Simulation summary

- Mg4Pd5Sb4 (P-43m): r2SCAN+rVV10 shear modulus G 39 GPa, Young's modulus of elasticity 102 GPa
- rhombohedral intermetallic Ir₃Zn (R3̄m): DFT (r2SCAN) shear modulus G 130 GPa, Young's modulus of elasticity 340 GPa
- cubic rubidium lithium dysprosium bromide (Rb₂LiDyBr₆) (Fm3̄m): r2SCAN+rVV10 shear modulus G 12 GPa, Young's modulus of elasticity 31 GPa
- tetragonal CuIn₃P₂S₂ (P4̄m2): DFT (r2SCAN) shear modulus G 30 GPa, Young's modulus of elasticity 78 GPa
- triclinic Fe(N₂H₅)₂(SO₄)₂ (P1̄): r2SCAN+rVV10 shear modulus G 21 GPa, Young's modulus of elasticity 54 GPa
- monoclinic zirconium vanadium oxide (Zr₄VO₈) (C2): r2SCAN+U+rVV10 shear modulus G 60 GPa, Young's modulus of elasticity 154 GPa
- monoclinic calcium holmium vanadium oxide (CaHoV₂O₆) (Pc): r2SCAN+U shear modulus G 100 GPa, Young's modulus of elasticity 257 GPa
- orthorhombic In₂GeSe₄ (I222): r2SCAN+rVV10 shear modulus G 14 GPa, Young's modulus of elasticity 34 GPa